Within RPBE-D3//r2SCAN+rVV10, Zr(NMe2)4 adsorbed on β-Si3N4(0001) with 6.0 F and 6.0 NH per nm² (coverage 0.67 per nm², intact) (remark: not checked against measurements; at best metastable, as a reacted form is lower in r2SCAN+rVV10) is found to have an adsorption energy, negative when adsorption is favourable of -0.63 eV.